DFT results

r²SCAN gives Fe_{Ni} in MnP-type NiSi (Pnma) (sublattice concentration 1/16) a N(E) within ~0.4 eV of E_F of 0.273 states/eV per atom.